At the PET-OMat-S (machine-learned potential) level, FeCoMnNi (Pmmm, #47) shows a lowest optical phonon frequency at Γ (imaginary shown as negative) of 194.1 cm⁻¹.

At the HSE06@PBE level, Zn6SeS2Te3 (P31m) shows a calculated band gap of 1.2 eV.